Crystal & Symmetry & System & experimental value & Functional & Remark & Result \\
\hline
KNa$_2$TlBrCl$_3$ & Pm & - & - & PBEsol & - & ε$_∞$ (isotropic average) 3.128; mean long-wavelength refractive index 1.769 \\
AuGaSnS$_4$ & I$\bar{4}$ & fixed AgGaSnS$_4$ cell & - & PBEsol & doubtful & ε$_∞$ (isotropic average) 9.165; mean long-wavelength refractive index 3.027 \\
Mg$_3$Zn$_2$S$_5$ & C2/m & - & - & r2SCAN+D4 & - & ε$_∞$ (isotropic average) 6.123; mean long-wavelength refractive index 2.475 \\
BaAgO$_2$ & C2/m & fixed SrAgO$_2$ cell & - & PBEsol & doubtful & ε$_∞$ (isotropic average) 8.160; mean long-wavelength refractive index 2.857 \\
CaTlSbBr$_6$ & P312 & - & - & PBEsol & - & ε$_∞$ (isotropic average) 4.341; mean long-wavelength refractive index 2.084 \\
CsGaTe$_2$ & C2 & - & - & r2SCAN+D3(BJ)-ATM & - & ε$_∞$ (isotropic average) 4.169; mean long-wavelength refractive index 2.042 \\
lanthanum zirconate & C2/m & - & - & r2SCAN & - & ε$_∞$ (isotropic average) 3.599; mean long-wavelength refractive index 1.897 \\
GaPOSeS$_2$ & P1 & - & - & r2SCAN & - & ε$_∞$ (isotropic average) 4.707; mean long-wavelength refractive index 2.170 \\
NaAg$_3$ZrS$_4$ & P$\bar{4}$3m & - & - & AK13 & - & ε$_∞$ (isotropic average) 4.175; mean long-wavelength refractive index 2.043; refractive index difference n$_e$ − n$_o$ 0.000 \\
Sn$_3$Pb$_5$O$_{12}$ & P1 & -0.5% equibiaxial strain in (001) & - & PBEsol & doubtful & ε$_∞$ (isotropic average) 7.398; mean long-wavelength refractive index 2.720 \\
magnesium orthosilicate & P$\bar{3}$m1 & (0001) in-plane biaxial strain of +3%, no out-of-plane cell relaxation & unstrained Mg2SiO4 (forsterite, Pnma): size of the birefringence = 0.035 (at 589 nm, gamma minus alpha); unstrained Mg2SiO4 (orthorhombic, Pnma): refractive index = 1.65 (at 589 nm) & AM05 & - & ε$_∞$ (isotropic average) 2.800; mean long-wavelength refractive index 1.673; refractive index difference n$_e$ − n$_o$ 0.017 \\
Cs2PbBrI3 & Immm & - & - & PBEsol & - & ε$_∞$ (isotropic average) 4.306; mean long-wavelength refractive index 2.075 \\
AgAlSiTe$_2$Se$_2$ & C2 & - & - & r2SCAN & - & ε$_∞$ (isotropic average) 7.230; mean long-wavelength refractive index 2.689 \\
RbKAgAs & P21/m & - & - & PBEsol & doubtful & ε$_∞$ (isotropic average) 7.022; mean long-wavelength refractive index 2.650 \\
Ba$_2$Sb$_2$O$_7$ & Imma & - & - & PBEsol & - & ε$_∞$ (isotropic average) 4.463; mean long-wavelength refractive index 2.113 \\
BeCdHgZnS$_4$ & Pm & - & - & PBEsol & doubtful & ε$_∞$ (isotropic average) 6.883; mean long-wavelength refractive index 2.624 \\
La$_2$GaCu$_3$O$_6$ & C2/m & - & - & PBEsol & doubtful: it relaxed to a cell whose proportions differ from the given one's by over 8% & ε$_∞$ (isotropic average) 5.501; mean long-wavelength refractive index 2.345 \\
BaCaTi$_2$O$_6$ & R3 & - & - & PBEsol & - & ε$_∞$ (isotropic average) 4.893; mean long-wavelength refractive index 2.212; refractive index difference n$_e$ − n$_o$ -0.222 \\
Ge$_2$N$_2$O & Cmc2$_1$ & +1.6% equibiaxial strain in (001) & Ge2N2O (phase not stated): refractive index = 1.8 (film, GeO2 layer nitrided by long ammonia anneal) & LDA & - & ε$_∞$ (isotropic average) 4.091; mean long-wavelength refractive index 2.023 \\
CsRb$_3$Pd$_2$H$_8$ & P$\bar{4}$ & - & - & PBEsol & - & ε$_∞$ (isotropic average) 2.952; mean long-wavelength refractive index 1.718; refractive index difference n$_e$ − n$_o$ 0.026 \\
In2Al3N5 & R3m & at 5 GPa & - & PBEsol & doubtful & ε$_∞$ (isotropic average) 5.913; mean long-wavelength refractive index 2.432 \\
Sr$_2$AsCl & R$\bar{3}$m & - & - & PBEsol & doubtful & ε$_∞$ (isotropic average) 6.040; mean long-wavelength refractive index 2.458 \\
ScAg3As2O8 & C2/m & +2% uniaxial strain along [010] & - & r2SCAN & - & ε$_∞$ (isotropic average) 4.073; mean long-wavelength refractive index 2.018 \\
AgGaSe2O8 & C2/m & - & - & PBEsol & doubtful & ε$_∞$ (isotropic average) 3.823; mean long-wavelength refractive index 1.955 \\
Ga$_2$Al$_2$As$_3$Sb & Fmm2 & - & - & PBEsol & doubtful & ε$_∞$ (isotropic average) 12.69; mean long-wavelength refractive index 3.562 \\
IrGaS & Pmn2$_1$ & - & - & PBEsol & doubtful & ε$_∞$ (isotropic average) 20.16; mean κ$_{lat}$ (T = 300 K) 19.71 W/(m·K); lattice thermal conductivity (κ$_{xx}$ + κ$_{yy}$ + κ$_{zz}$)/3 at 300 K with one isotope per element 20.51 W/(m·K); mean long-wavelength refractive index 4.490 \\
Cs$_2$GeClBr$_5$ & I4mm & - & - & PBEsol & doubtful & ε$_∞$ (isotropic average) 3.658; mean long-wavelength refractive index 1.913 \\
LGSe & P$\bar{4}$m2 & - & - & PBEsol & doubtful & ε$_∞$ (isotropic average) 6.168; mean long-wavelength refractive index 2.483 \\
NaLiTiTeO$_6$ & R3 & - & - & PBEsol & - & ε$_∞$ (isotropic average) 3.947; mean long-wavelength refractive index 1.987; refractive index difference n$_e$ − n$_o$ -0.411 \\
Li$_2$AgPS$_4$ & I$\bar{4}$2m & - & - & PBEsol & - & ε$_∞$ (isotropic average) 5.619; mean long-wavelength refractive index 2.370; refractive index difference n$_e$ − n$_o$ -0.231 \\
Sr$_3$CaO$_4$ & Pm$\bar{3}$m & - & - & r2SCAN & - & ε$_∞$ (isotropic average) 3.526; mean long-wavelength refractive index 1.878; refractive index difference n$_e$ − n$_o$ 0.000 \\
Zn$_2$CdS$_2$Se & Cmc2$_1$ & - & - & SG4 & - & ε$_∞$ (isotropic average) 6.502; mean long-wavelength refractive index 2.550 \\